Computed values

compound  symmetry  case  functional  remark  result  experiment
PbSbO2I  -  (110)-oriented film, thickness ≈ 11 Å, indices referred to the ordered cell  DFT (LDA)  -  calculated band gap 2.24 eV  -
RhSbS3  -  Ir atom occupying a Rh lattice site in a sheet, sublattice concentration 1/8  HSE06+SOC  -  calculated widest gap near the Fermi level 1.106 eV; calculated gap between filled and empty levels 1.106 eV  -
MgCd3Sn2O8  Pm  -  DFT-PBEsol  -  shear modulus (Hill average) 50.26 GPa; Young's modulus (Hill average) 135.5 GPa; highest zone-centre vibration of the computed cell 603.1 cm⁻¹; energy of mixing from Cd2SnO4 and Mg2SnO4 in the Pbam structure 13.76 meV/atom; Poisson's ratio (Hill average) 0.348; longitudinal speed of sound in a polycrystal 5.519 km/s  -
MnCoGe  P63/mmc  V substituting for Mn, 16.7% V  DFT-PBEsol  doubtful  density of states within about 0.4 eV of the Fermi level 0.854 states/eV per atom; spin polarisation near the Fermi level -9.94 %; net spin moment of the cell 13.31 μB; largest spin moment on one atom 2.506 μB  -
ScAlO3 perovskite  Pnma  Ca atom occupying a Sc lattice site, sublattice concentration 1/8  SevenNet-0+D3(BJ) (machine-learned potential)  -  substitution energy 2.79 eV  -
Mg4Ag4Zn7Ga  C2  pair in the far arrangement  mBEEF  -  density of states within about 0.4 eV of the Fermi level 0.282 states/eV per atom  -
ScTe(11-20) surface  P63/mmc  film 4.1 angstroms in thickness  DFT-r2SCAN  -  surface energy 0.45 J/m²  -
Hf4SbAs2P  P-6m2  Pb atom occupying a Sb lattice site, sublattice concentration 1/4  DFT-PBEsol  -  density of states within about 0.4 eV of the Fermi level 0.326 states/eV per atom  -
Cr2Mn(11-20) surface  P-3m1  film 9.8 angstroms in thickness  vdW-DF3-opt1  doubtful: it includes the strain energy of another functional's geometry  surface energy 3.44 J/m²  -
zinc-blende BeSe  F-43m  Rh atom occupying a Be lattice site, sublattice concentration 1/27  DFT-PBEsol  -  calculated widest gap near the Fermi level 0.951 eV; calculated gap between filled and empty levels 0.050 eV  undoped BeSe (adamantine, F-43m): band gap = 4.3 eV (300 K)
In4Au8BiSb3  Fmm2  -  BEEF-vdW  -  calculated band gap 0.00 eV  -
Ga4Al4N7P  Pm  -  DFT-HSE06  doubtful  calculated widest gap near the Fermi level 0.731 eV  -
BaHAt  P4/nmm  (100) surface, 9.4 Å film  HSEsol  -  ionization potential 5.15 eV  -
Y3PSe2(10-10) surface  P-3m1  film 13.8 angstroms in thickness  DFT-r2SCAN  -  mean distance to the nearest neighbour 2.777 Å; distance between the film's outermost nuclei 12.85 Å; shortest distance between two atoms 2.714 Å  -
CrHfCN  Cm  neutral N vacancy, supercell of 32 atoms  DFT-HSE06  doubtful: the moment doesn't fit the electron count, so bands are partly filled on this k-mesh  net spin moment of the cell 5.5 μB; largest spin moment on one atom 2.753 μB  -
TiNb3C2N2  R3m  -  DFT-r2SCAN  -  density of states within about 0.4 eV of the Fermi level 0.310 states/eV per atom  -